Calculated properties

[HISS + transition-state theory with r2SCAN prefactors] oxygen vacancy in amorphous indium–gallium–zinc oxide (In:Ga:Zn atomic ratio 5:1:6), sample average (remark: a learned potential made the glass; not checked against measurements): base-10 logarithm of the defect diffusivity in cm²/s at 100 °C in the +2 charge state = -19.2, base-10 logarithm of the defect diffusivity in cm²/s at 200 °C in the +2 charge state = -15.4, base-10 logarithm of the defect diffusivity in cm²/s at 300 °C in the +2 charge state = -12.9, base-10 logarithm of the defect diffusivity in cm²/s at 400 °C in the +2 charge state = -11.2
[transition-state theory on r2SCAN+rVV10] amorphous SiO2 surface bearing 4.1 OH groups per nm², reaction O-[C6H15Si]* + MoCl5 → O-MoCl4* + [C6H15Si]Cl at a full inhibitor layer of (tert-butyl)(dimethylamino)dimethylsilane (bound by SiMe2(tBu)(NMe2) + H* → SiC6H15* + C2H7N; 2.1 per nm²), surface cell area 1.45 nm², p = 10 Pa (remark: not checked against measurements; a higher saddle may lie on the way; one patch of a glass that a learned potential made; the slab has a lower form; with estimated vibrations): log10 of the first-order pre-exponential factor for reaction of the adsorbed species in s⁻¹ at 400 °C = 11.4, log10 of the rate constant from the adsorbed state in s⁻¹ at 400 °C = -11.7
[HSE06 hybrid DFT] B-Ta2O5 in C2/c, palladium interstitial (Pd(i)) (remark: a lower state may be missing; less sure for a partly filled d or f shell; the host's gap is unsure; this method missed its lab check): (+1/0) thermodynamic transition level above the valence band edge = 3.01 eV, (+1/0) thermodynamic transition level below the conduction band edge = 1.75 eV
[r2SCAN+rVV10] a Ge dangling bond (backed by three O) near the interface of nitrided GeO2 on Ge(001), 5.1 Å into the amorphous GeO2 from interface 1, total charge 0, reaction: Ge• + H2 → Ge-H + H (remark: one path at one site in one model; the end was held apart, and is no minimum; a doubtful saddle; no saddle lies above both ends; not checked against measurements): reverse activation energy = 0.00 eV
[HISS] wurtzite GaN in P63mc, Ga on N's site, net spin 1 μB at charge +3 and 2 μB at charge +2, in a metastable form at charge +2 (remark: one charge is never the lowest (negative U); one vibration describes it poorly; from an extrapolated curve; such barriers missed their lab check, and real ones can be far lower): classical activation energy for electron capture at charge +3, from the CC diagram = 0.59 eV
[r2SCAN meta-GGA] bixbyite In2O3 in Ia-3, nitrogen atom occupying an oxygen lattice site adjacent to an indium-site vacancy (N(O)–V(In)), lowest-energy configuration for each charge state (remark: not checked against measurements): trace of the relaxation volume tensor for q = +2, E_F at the VBM = 3.9 Å³, defect relaxation volume in charge state +2 at E_F = E_CBM = 14.7 Å³, minimum dE_f/dε over defect orientations for biaxial tensile strain in the (001) plane, q = +2, E_F at the VBM = -51 meV/%, (dE_f/dε_∥)_max over orientations, (001) biaxial strain, tension positive, q = +2, E_F = E_VBM = -31 meV/%, minimum ∂E_form/∂ε over orientations, uniaxial tension along [110] with lateral relaxation, charge state +2, Fermi level at E_v = -29 meV/%, maximum strain derivative of the defect formation energy over orientations, uniaxial tension along [110], charge state +2, Fermi level at the VBM = 6 meV/%
[r2SCAN on r2SCAN+rVV10 geometries] pristine platinum (111) substrate, surface Pt atom (bonded to H and 9 Pt; level with the adsorbate-free surface's top heavy atom; one of 3 alike) beside the adsorbed product of the step RuCp2 → C10H9Ru* + H* (RuCp2 dissociates at a C-H bond of a ring), adsorbate coverage of 0.94 per nm² (remark: the program warned about the relaxation's electronic state; the product may have lower forms): ground-state q_Bader(Pt) = -0.05 e, final-state partial charge on Pt from Bader analysis, including the charge of the core hole = 0.02 e
[r2SCAN+rVV10//rev-vdW-DF2] CH3NH2* → CH3NH* + H* on Ru(10-15) (remark: not checked against measurements): reaction energy with each species adsorbed separately = -0.58 eV
[r2SCAN ΔSCF on r2SCAN+rVV10 geometries] OH/H-terminated Si(100)-(2×1) (one of each per dimer, all OH on the same side of the dimer row), Ga atom (bonded to 3 C, and to O of the surface) of intact adsorbed GaMe3, adsorbate coverage of 0.85 per nm² (remark: not checked against measurements): Ga 2p3/2 binding energy minus that of Ga bonded to 3 C in gaseous trimethylgallium = -2.27 eV, initial-state part of the Ga 2p3/2 shift (relative to Ga bonded to 3 C in gaseous GaMe3) = -0.86 eV, final-state (screening) part of the Ga 2p3/2 shift (relative to Ga bonded to 3 C in gaseous GaMe3) = -1.41 eV
[HSE06 on r2SCAN geometries] P63mc phase of GaN incorporating 1.2×10²¹ Zn atoms per cm³ in place of 2.78% of its Ga atoms, neutral dopants on a regular lattice, r2SCAN cell of the dopant-free crystal, SOC off (remark: not checked against measurements; its carriers are neither clearly free nor bound): conduction-band shift ΔE_c relative to the undoped crystal, aligned at the host cores = 0.056 eV, retained spectral weight at the conduction band minimum (CBM) = 100 %, Zn character of the CBM = 0.7 %, minority-minus-majority spin splitting of the conduction band minimum (CBM) = 0.014 eV
[binary-encounter-Bethe (BEB) theory on Hartree-Fock orbitals with an ωB97M-V threshold] gaseous Ru(allyl)(CO)2, name: (allyl)dicarbonylruthenium (remark: not checked against measurements; Hartree-Fock's electronic state may differ from DFT's): total EI cross section (10 eV) = 0.337 Å², total EI cross section (12 eV) = 1.17 Å², total EI cross section (15 eV) = 2.74 Å², total EI cross section (20 eV) = 5.91 Å², total EI cross section (30 eV) = 11.3 Å², total EI cross section (50 eV) = 16.1 Å²
[ωB97X-D3(BJ)] the gas-phase protolysis MoOCl4 + (CH3)2NNH2 → MoO(CH3N(CH3)NH)Cl3 + HCl: r(Mo–N) for the bond formed in the first product = 1.96 Å, Mayer bond order of the new Mo-N bond in the first product = 1.45, first product's Hirshfeld charge on molybdenum = 0.76 e, length of the new hydrogen–chlorine bond in the second reaction product = 1.28 Å, second-product Mayer bond order for the newly created H–Cl bond = 0.99
[transition-state theory on HSE06-D3(BJ)//r2SCAN+rVV10] amorphous Al2O3 with 7.2 OH per nm², reaction Mo(CO)6 → Mo(CO)5* + CO at a full inhibitor layer of trichloro(propyl)silane (bound by Si(nPr)Cl3 + H* → SiC3H7Cl2* + HCl; 2.7 per nm²), 1.11 nm² cell, gas at 10 Pa (remark: not checked against measurements; a higher saddle may lie on the way; one patch of a glass that a learned potential made; the slab has a lower form; with estimated vibrations): Arrhenius activation energy of the reaction from the adsorbed state at 250 °C = 3.73 eV, log10 of the rate constant from the adsorbed state in s⁻¹ at 250 °C = -23.6, log10(k_−1/s⁻¹) for the reverse step at 250 °C = 8.5, log10 of the probability of reaction per gas-surface collision at 250 °C = -33.6
[r2SCAN meta-GGA] amorphous InGaZnO4, In atom (with a share of the trapped electrons; neighbours O at 2.17, 2.22 and 2.23 Å; nearest metal Zn at 2.58 Å; 1.42 Å from the defect) at an O vacancy holding one H (charge -1; as H on metal; the missing O was bonded to 1 In and 3 Zn; nearest metals In at 1.4 Å, Zn at 2.2 Å, Zn at 2.4 Å, Zn at 3.0 Å and In at 3.2 Å) (remark: such values missed their lab check, which had only other elements; a learned potential made the glass; metals trap two of the electrons, and in HSE06 such forms are almost never as stable as charge +1; includes a lasting rearrangement of the glass): ¹¹⁵In quadrupole coupling C_Q (eQV_zz/h) = -284 MHz, electric field gradient asymmetry parameter = 0.45
[r2SCAN meta-GGA] Ti2N in P4_2/mnm, tin interstitial (Sn(i)) (remark: not checked against measurements): impurity formation energy of Sn with μ_Sn = E_bulk(Sn) = 6.29 eV
[PBEsol + harmonic transition-state theory on rescaled r2SCAN geometries and vibrations] Ti2AlN in P6_3/mmc, H(i) migration, in the (001) plane, along the overall fastest direction, excluding tunneling (remark: not checked against measurements): log₁₀ D (D in m²/s) at 100 °C = -12.4, log₁₀ D (D in m²/s) at 400 °C = -9.7, log₁₀ D (D in m²/s) at 800 °C = -8.4, diffusion E_a (local Arrhenius slope, 400 °C) = 0.44 eV, log₁₀[D₀/(m² s⁻¹)] at 400 °C = -6.4
[DD-r2SCAN] β-Si3N4 in P63/m, vacancy of Si, net spin 1 μB at charge -3 and 0 μB at charge -4 (remark: an unsure charge correction; such barriers missed their lab check, and real ones can be far lower): classical activation energy for electron capture at charge -3, from the CC diagram = 1.05 eV, Marcus-theory energy barrier to electron capture, initial charge -3 = 1.22 eV
[LAK] Ni2In3 in P-3m1 (remark: not checked against measurements): spin-summed Fermi surface area = 19.9 Å⁻², mean Fermi velocity v_F = 8.07 ×10⁵ m/s, DOS at E_F = 0.301 states/(eV atom)
[r2SCAN meta-GGA] inverse spinel Zn2SnO4 in P4_122, chlorine interstitial (Cl(i)): nearest-neighbor Cl-O distance (charge state +1) = 1.71 Å, nearest-neighbor Cl-Zn distance (charge state -1) = 2.23 Å
[r2SCAN + Landauer transport] substitutional B (on Si) at the (011) twin interface in Strukturbericht C54 TiSi2, solute loading 0.88 atoms nm⁻², a the shortest axis, c the longest (remark: this method missed its lab check on pure metals' clean boundaries; may not be converged): increase in resistance-area product over the clean boundary = -0.014 fΩ m², area-normalized resistance = 0.813 fΩ m², R̄ = 33.2 %, area-normalised Landauer conductance, G/A = 0.4084 ×10¹⁵ S/m²
[ωB97M-V/SMD//B3LYP-D4] first transition state in the aqueous cleavage of the Ge-H bond of Ge(SiH3)2F-H (a cluster model of SiGe) by HF, 3 further explicit waters, etchant at 1 mol/L, associative path; at this point: Ge-F forms and H transfer: Wiberg index of the scissile Ge–H bond to the leaving group = 0.94, IAO partial charge of the central Ge = 0.55 e, IAO partial charge of the leaving hydrogen atom = -0.09 e, Ge-F Wiberg bond order (forming bond) = 0.18
[a mean-field microkinetic model on optB88-vdW//rev-vdW-DF2 (worse than guessing on published processes)] thermal atomic layer deposition of Al3Ta from TaCl5 followed by Al(C2H5)3 on the Al-terminated Al3Ta(110) surface, doses: 10 Pa for 2 s then 100 Pa for 10 s, with 5 s purges (remark: this model missed its lab check; saturation is unsure, as dense layers rebuild the surface; the cycles deposit an excess of the co-reactant's metal, off the film's composition; the amount may depend on the film's assumed reach; the co-reactant alone keeps depositing its own metal): net Al gain per ALD cycle at a substrate temperature of 300 °C = 4700 atoms/nm², net Ta gain per ALD cycle at a substrate temperature of 300 °C = 12 atoms/nm², net Al gain per ALD cycle at a substrate temperature of 400 °C = 85000 atoms/nm², net Ta gain per ALD cycle at a substrate temperature of 400 °C = 16 atoms/nm²
[r2SCAN meta-GGA] C in Fd-3m, N on C's site next to a vacancy of C, in its lowest form at each charge: trace of the relaxation volume tensor for q = -1, E_F at the VBM = 0.0 Å³, defect relaxation volume in charge state -1 at E_F = E_CBM = -0.9 Å³, biaxial strain coefficient of the formation energy ((001) plane, tensile strain positive) in charge state -1, Fermi energy at the valence-band maximum = 2 meV/%, minimum ∂E_form/∂ε over orientations, uniaxial tension along [110] with lateral relaxation, charge state -1, Fermi level at E_v = -40 meV/%, maximum strain derivative of the defect formation energy over orientations, uniaxial tension along [110], charge state -1, Fermi level at the VBM = 41 meV/%
[HSE06 on r2SCAN geometries] amorphous Ga-Zn oxide (Ga:Zn = 2:1), Ga atom (bonded to 4 O at 1.82 to 1.89 Å), defect-free, quenched sample 1 (remark: such values missed their lab check; a learned potential made the glass; the sign means little, as η is near 1): gallium-71 quadrupolar coupling C_Q = 16.2 MHz